First-principles data

formula	symmetry	case	method	remark	result
Cd₃In₂Al	Cmmm	(001) biaxial strain, ε = -1.2%	BEEF-vdW	-	DOS within ~0.2 eV of EF 0.379 states/eV per atom
Hf₅IrGa₂	I4/mmm	-	GGA-PBEsol	-	DOS within ~0.2 eV of EF 0.734 states/eV per atom; GH 52.48 GPa; modulus of elasticity (Hill average) 139.8 GPa; elastic modulus C11 215.7 GPa; elastic modulus C12 106.7 GPa; elastic modulus C13 112.6 GPa
La₂CrRu₃P₄	P4̄m2	-	WC	-	DOS within ~0.2 eV of EF 0.682 states/eV per atom; spin polarisation of the electronic states near the Fermi level -9.50 %; maximum local spin moment 2.205 μB
UWN₄	P4/mmm	(001) biaxial strain, ε = +0.5%	LDA+SOC	-	DOS within ~0.2 eV of EF 0.457 states/eV per atom
Cu₂Ga₂Sn	P3̄m1	constrained to the Rh₂Ga₂Sn lattice	HSE12	-	DOS within ~0.2 eV of EF 0.247 states/eV per atom
Nb₅Ru	P4/mmm	-	SCAN+rVV10	-	DOS within ~0.2 eV of EF 0.729 states/eV per atom
K₂Ru₄As₃P	Amm2	-	N12	-	DOS within ~0.2 eV of EF 0.531 states/eV per atom
Ti₂MnRu₃	P4/mmm	-	r²SCAN	-	DOS within ~0.2 eV of EF 0.655 states/eV per atom; spin polarisation of the electronic states near the Fermi level 63.26 %; maximum local spin moment 3.674 μB
Sn2Hg2SeTe3	Cmmm	-	GGA-PBEsol	-	DOS within ~0.2 eV of EF 0.351 states/eV per atom
CuAlOSe	P4/nmm	at 2 GPa	TPSS	-	DOS within ~0.2 eV of EF 0.219 states/eV per atom
TiAuAl	P6₃/mmc	(101̄0) biaxial strain, ε = -0.75%	DFT-LDA	-	DOS within ~0.2 eV of EF 0.925 states/eV per atom
Ca2Co3Cd	R-3m	spins parallel	DFT-LDA	-	DOS within ~0.2 eV of EF 0.872 states/eV per atom; spin polarisation of the electronic states near the Fermi level -51.87 %; maximum local spin moment 1.301 μB
Al5N2Sb3	Cm	on the lattice of Ga5N2Sb3	r²SCAN	-	DOS within ~0.2 eV of EF 0.099 states/eV per atom
YGe₂	C2/m	-	r²SCAN	-	DOS within ~0.2 eV of EF 0.411 states/eV per atom; E − E(AlB₂-type) -50.62 meV atom⁻¹
SnCd2S2Se	I4mm	+1.5% biaxial strain in the (110) plane	DFT-LDA	-	DOS within ~0.2 eV of EF 0.180 states/eV per atom
IrAl₂	Fm3̄m	uniaxial strain ε = +2% along [111]	GGA-PBEsol	-	DOS within ~0.2 eV of EF 0.423 states/eV per atom; average Fermi velocity 8.370 10⁵ m/s; E(ε) − E(0) 2.628 meV atom⁻¹; σ_uniaxial (tensile > 0) 2.601 GPa
DyCu2Si2	I4/mmm	-	GGA-PBEsol	doubtful	DOS within ~0.2 eV of EF 1.611 states/eV per atom
VMnFeGa	F4̄3m	[111] axis strained by +3.6%, remaining dimensions unchanged	MS-B86bl	doubtful	DOS within ~0.2 eV of EF 0.594 states/eV per atom; average Fermi velocity 1.914 10⁵ m/s; spin polarisation of the electronic states near the Fermi level -94.56 %; maximum local spin moment 1.452 μB
NbTe3	Cmcm	-	DFT-LDA	-	DOS within ~0.2 eV of EF 0.418 states/eV per atom
SrAgO₂	P4/mmm	-	GGA-PBEsol	-	DOS within ~0.2 eV of EF 0.155 states/eV per atom; average Fermi velocity 8.241 10⁵ m/s; GH 53.23 GPa; modulus of elasticity (Hill average) 136.8 GPa; elastic modulus C11 280.9 GPa; elastic modulus C12 115.5 GPa
Mn₅Au	P6̄2m	-	OFR2	-	DOS within ~0.2 eV of EF 1.081 states/eV per atom; spin polarisation of the electronic states near the Fermi level -63.76 %; maximum local spin moment 3.614 μB
SrRuCuZn	R3m	-	vdW-DF-cx	-	DOS within ~0.2 eV of EF 0.534 states/eV per atom
Pt2Si	I4/mmm	+2% uniaxial strain along [110]	rMS-RPBEl	-	DOS within ~0.2 eV of EF 0.310 states/eV per atom; average Fermi velocity 8.480 10⁵ m/s; E(ε) − E(0) 6.339 meV atom⁻¹; σ_uniaxial (tensile > 0) 5.942 GPa
GeSi₇	R3̄m	+2.4% biaxial strain in (0001), no Poisson relaxation	vdW-DF3-opt2	-	DOS within ~0.2 eV of EF 0.476 states/eV per atom; E(ε) − E(0) 12.23 meV atom⁻¹; avg. in-plane stress (+ = tension) 3.461 GPa
ZrRuSi	P6̄2m	-	HSE	-	DOS within ~0.2 eV of EF 0.306 states/eV per atom
Lu₂SbO₂	I4/mmm	-	r²SCAN	-	DOS within ~0.2 eV of EF 0.117 states/eV per atom
Ti₂Pt₃	Cmcm	-	r²SCAN	-	DOS within ~0.2 eV of EF 0.588 states/eV per atom
Ru₇Pt	Fmm2	uniaxial strain ε = +2% along [010]	r²SCAN	-	DOS within ~0.2 eV of EF 0.882 states/eV per atom; E(ε) − E(0) 9.587 meV atom⁻¹; σ_uniaxial (tensile > 0) 10.98 GPa
V2Ir3Zn	P4/mmm	at 3 GPa	vdW-DF2	-	DOS within ~0.2 eV of EF 1.053 states/eV per atom
Rh₄AuIn₃	P4/mmm	-	r2SCAN+rVV10	-	DOS within ~0.2 eV of EF 0.511 states/eV per atom
TaSn₂S₆	R3̄	-	rVV10	-	DOS within ~0.2 eV of EF 0.256 states/eV per atom; GH 20.43 GPa; modulus of elasticity (Hill average) 51.75 GPa; elastic modulus C11 116.0 GPa; elastic modulus C12 36.76 GPa; elastic modulus C13 14.62 GPa
Ir₃Si₂	P3̄m1	+2% biaxial strain in (0001), no Poisson relaxation	DFT-LDA	-	DOS within ~0.2 eV of EF 0.214 states/eV per atom; E(ε) − E(0) 21.30 meV atom⁻¹; avg. in-plane stress (+ = tension) 11.79 GPa